ordered In0.75Ga0.25P (space group P-43m) was studied in HSE06, where its assured hole density-of-states effective mass (HSE06) equals 0.98 mₑ.
Within r2SCAN+U, Cu6 Mn9 O20 (space group P-1) (remark: the magnetic order is undecided) is found to have a max. atomic moment of 3.48 μ_B, a magnetisation μ0M of 0.93 T and an energetic preference for ferromagnetism over the lowest-lying alternative ordering of -12 meV per magnetic atom.
Within r2SCAN, Li6 Sr5 (space group Cmmm) is found to have a formation energy per atom of 0.03 eV atom⁻¹.
Sr6Y2Al4O15 (space group C2) was studied in r2SCANh (remark: without LO-TO splitting), where its ω_max(Γ) equals 918 cm-1.
Ac3 Cu2 Ge4 (space group C2/m) was studied in Ziman's formula (on r2SCAN's electron-phonon coupling, with PBEsol's spin-orbit correction), where its r2SCAN phonon-limited temperature coefficient of resistivity α at 300 K with any correction for spin-orbit coupling equals 0.350 % per K.
MoTeSe (space group P-3m1) was studied in r2SCAN+rVV10, where its phonon thermal conductivity κph in the direction where it is highest, from the Boltzmann equation with r2SCAN at 300 K equals 31.75 W/mK.
Bi2CuSe3Cl (space group P21/m) was studied in r2SCAN+rVV10, where its net magnetization equals 0.00 μB/atom.
Ca3SnSe4 (space group P4/mmm) was studied in HSE06 with independent particles, at long wavelengths, where its long-wavelength birefringence in the independent-particle approximation with HSE06 bands equals 0.749 and its zero-frequency refractive index n(0) from HSE06 bands in the IPA equals 3.06.
Ag2 O6 Te1 Zr1 (space group R-3) was studied in r2SCAN, where its net magnetization equals 0.00 μB/atom.
Within r2SCAN, wurtzite-stannite Cu2ZnGeS4 (space group Pmn21) is found to have a κL along a at 300 K (BTE, r2SCAN) of 8.95 W/mK, a lattice contribution to the thermal conductivity along b at 300 K (Boltzmann transport, r2SCAN meta-GGA) of 7.65 W/mK, a κL along c at 300 K (r2SCAN-BTE) of 9.29 W/mK, a Λ50 at 300 K (phonon BTE, r2SCAN) of 176.5 nm, an average LTC at 300 K excluding isotope scattering, from r2SCAN Boltzmann transport calculations of 8.72 W/mK and a Γ_4ph/Γ_total of heat-carrying phonons at 300 K (r2SCAN, BTE) of 13.0 %.
Ge1 Ho1 Si1 (space group Cmcm) was studied in r2SCAN, where its ratio of the second-largest to the largest principal plasma energy equals 0.90, its solar absorptance αs (flat surface) equals 40 %, its luminous transmittance in daylight (10 nm film) equals 31 %, its plasmonic quality factor −ε1/ε2 at 633 nm equals 0.21, its R at 633 nm equals 53 % and its difference in %R between polarizations (λ = 633 nm) equals 17 points.
HgCd2Se3 (space group Imm2) was studied in r2SCAN+rVV10, where its net magnetization equals 0.00 μB/atom.
ordered Hg0.25Cd0.75S (space group P-43m) was studied in HSE06, where its formation energy per atom equals -0.64 eV atom⁻¹.
Within r2SCAN+rVV10, Ge1 H6 Na2 O6 (space group R-3) is found to have a crystallographic density Dx of 2.95 g/cc, a decomposition energy (negative if stable) of -11 meV/atom and an E_coh of 3.95 eV atom⁻¹.
Within r2SCAN, Ag2 Ge1 Mg1 Se4 (space group I-4) is found to have a phonon thermal conductivity κph in the direction where it is highest, from the Boltzmann equation with r2SCAN at 300 K of 0.53 W/mK.
Within r2SCAN+U, Ca1 O2 V1 (space group C2/m) is found to have a cell volume per atom of 11.7 Å³/atom.
Within r2SCAN, Ni3 Pd4 (space group C2/m) is found to have a formation energy per atom of 0.03 eV atom⁻¹.
Within r2SCAN, Cu4Te5Se (space group Pmmn) is found to have a calculated VBM–CBM gap of 0.00 eV.
Within r2SCAN+rVV10, the ordered Mg0.5Hg0.5GeP2(110) surface (space group I-4) is found to have a γ_surf of 0.86 J/m2.
Within r2SCAN, Au3In (space group Pmmn) is found to have a rigidity modulus of 19 GPa and a Young's modulus E of 53 GPa.
Within r2SCAN+U, Al1 Fe1 O6 Te1 (space group P-31c) is found to have a bulk modulus B of 192 GPa.
Within a calculation of effective masses (r2SCAN on HSE06's structure, without spin-orbit coupling), ordered Cd0.25Zn0.75S (space group P-43m) is found to have a splitting between the spin-up and spin-down conduction band minima of 0.00 eV, an energy of the next band above the CBM at the same k-point, relative to the CBM of 1.59 eV, a minimum splitting between the top two valence bands near the VBM of 0.00 eV, a hole effective mass in the lightest direction of 0.88 mₑ, a hole effective mass in the heaviest direction of 0.88 mₑ and an abs(Ev↑ − Ev↓) of 0.00 eV.
Cu2 Hg1 S2 Si1 Te2 (space group C2) was studied in r2SCAN+rVV10, where its rigidity modulus equals 26 GPa and its Young's modulus E equals 69 GPa.
Within r2SCAN, RhZn (space group Pm-3m) is found to have a r2SCAN square-wire resistivity ρ (w = 8 nm, T = 300 K, any SOC correction included) of 15.2 μΩ·cm, a r2SCAN Drude scattering time τ of electrons at 300 K, including any SOC correction of 19.6 fs, a phonon-limited resistivity at 77 K from the Ziman formula (r2SCAN, including any spin-orbit correction) of 0.84 μΩ·cm, an unscreened free-carrier plasma energy (r2SCAN meta-GGA, any SOC correction included) of 7.30 eV, a r2SCAN phonon-limited temperature coefficient of resistivity α at 300 K with any correction for spin-orbit coupling of 0.354 % per K and a resistivity anisotropy ρ_max/ρ_min (r2SCAN, with any spin-orbit correction) of 1.00.
Within r2SCAN+U, Co1 F6 Li1 Ni1 (space group P42nm) is found to have a crystallographic density Dx of 4.14 g/cc and a decomposition energy (negative if stable) of -2 meV/atom.
Cu2 Hg1 O4 (space group I41/a) was studied in r2SCAN, where its cell volume per atom equals 11.1 Å³/atom.
Ba3 In2 O6 (space group I4/mmm) (temperature: 300, grain: 20, mass of: In, mass: 45.0) was studied in Boltzmann equation in r2SCAN, with In's mass set to 45, where its directionally averaged κL at 300 K from the r2SCAN phonon BTE with one element's mass altered equals 2.74 W/mK, its maximum directional κL at 300 K from the r2SCAN phonon Boltzmann transport equation with one element's mass modified equals 3.23 W/mK, its smallest principal component of the lattice thermal conductivity tensor at 300 K from the Boltzmann transport equation with r²SCAN and a modified mass for one element equals 1.76 W/mK, its r2SCAN-BTE phonon thermal conductivity anisotropy factor (highest/lowest direction) at 300 K after changing the atomic mass of one element equals 1.83, its isotopically pure average lattice thermal conductivity at 300 K (r2SCAN, BTE, one element's mass changed) equals 2.75 W/mK and its mean fractional linewidth ⟨Γ/ω⟩ at T = 300 K from the phonon BTE (r2SCAN, one element assigned a different mass) equals 5.27 %.
Te4 Zr1 (space group P4/mcc) was studied in Boltzmann equation in r2SCAN, where its r2SCAN BTE coherent share of κ_lat at 300 K equals 2.00 % and its mean relative phonon linewidth at 300 K (BTE, r2SCAN) equals 1.40 %.
Within r2SCANh, KNbS5 (space group P21/c) is found to have a net magnetization of 0.00 μB/atom.
O9 Sc4 Sr3 (space group R32) was studied in r2SCAN, where its calculated VBM–CBM gap equals 4.09 eV.
Pt1 Sn1 Sr1 (space group Pnma) (wavelength: 827, thickness: 10) was studied in r2SCAN, where its lowest plasma energy Ep over electric-field directions equals 2.85 eV, its ratio of the second-largest to the largest principal plasma energy equals 0.92, its R at 827 nm equals 63 %, its plasmonic quality factor −ε1/ε2 at 827 nm equals 0.58, its L* colour parameter equals 71 and its color coordinate a* equals 9.
ordered In0.5Ga0.5O (space group R-3m) was studied in r2SCANh, where its cell volume per atom equals 12.5 Å³/atom.